1. Al2GeI2, two-dimensional structure, bilayer, 0° twist, I atop Ge: LDA workfunction 4.81 eV
2. IrCu (P4/mmm), m/n superlattice, m = 1, n = 1: GGA-PBE bulk modulus 228 GPa
3. VAlSe2S2 (P2/m), m/n superlattice, m = 2, n = 2: PBE+D3(BJ) volume per atom 19.1 A^3/atom
4. WS2, sheet, two layers, turned 180°, S over W: PET-MAD-S 1.6+D3(BJ) (machine-learned potential) binding energy per unit area between the two layers 0.459 J m-2
5. TaNbAsP (Pmn21), 2 + 2 superlattice: GGA-PBE volumetric mass density 9.389 g/cm³, average nearest-neighbor distance ⟨d_NN⟩ 2.561 Å, cell length a 3.380 Å, unit cell dimension b 6.856 Å, c 11.59 Å, mean Nb–neighbor distance (6 nearest neighbors) 2.588 Å
6. TiCrN2 (P4/mmm), 3 + 3 superlattice: GGA-PBE (remark: not the ground state) net magnetic moment μ 0.57 Bohr magnetons per atom
7. HgCdTe2 (P2), m/n superlattice, m = 1, n = 1: HSE06@PBE calculated energy gap 0.46 eV
8. HfZrTaNbS8 (P2/m), 1 + 1 superlattice: PBE+D3(BJ) formation energy per atom -1.38 eV/atom